First-principles data

With r2SCAN+SOC, we obtain for the (110) surface of titanium tantalum niobium carbide (TiTa2NbC4) in P4/mmm, tetragonal (thickness t = 6.6 Å) (remark: doubtful) a mean density of states in a window of roughly ±0.2 eV centred on E_F of 0.258 states/eV per atom.
With r2SCAN, we obtain for the Y-Sc-Al compound Y3ScAl4 in Im-3m, cubic a volumetric mass density of 3.894 g/cm^3, a ⟨d_NN⟩ of 3.074 Å, a unit-cell parameter a of 7.100 Å, a mean interatomic distance between yttrium and its 8 nearest neighbouring atoms of 3.074 Å and a mean interatomic distance between scandium and its 8 nearest neighbouring atoms of 3.074 Å.
Calculations on a neutral F interstitial in rock-salt InN in Fm-3m (32-atom cell, from the pure elements) with HSE06 (remark: doubtful: it includes the strain energy of another functional's geometry) yield a defect formation energy of 2.31 eV.
Calculations on a neutral O vacancy (V_O) (next to 1 Ir) in potassium iridium oxide (K2IrO4) in C2/m, monoclinic (28-site supercell) with r2SCAN yield a mean outward displacement of first-shell atoms from the defect site of 0.338 Å and a largest displacement of a host atom of 0.339 Å.
With HSE06, we obtain for the La-Ag-Au-Ga compound La2AgAuGa4 in Amm2, orthorhombic an enthalpy of formation of -0.65 eV atom⁻¹.
With r2SCAN, we obtain for Hf2Co12Si7 in P-6 a unit-cell parameter a of 8.954 Å and a lattice parameter c of 3.540 Å.
Calculations on a neutral Mn vacancy (site 2 of 2) in Mn in P63/mmc (36-atom cell, from the pure elements) with PBEsol yield a defect formation energy of 2.81 eV.
With PBEsol, we obtain for a substitutional Bi impurity at the Ge site (Bi_Ge) in Cu2ZnGeS2Te2 in Fmm2, orthorhombic (1 in every 4 substituted) a substitutional energy of 0.46 eV.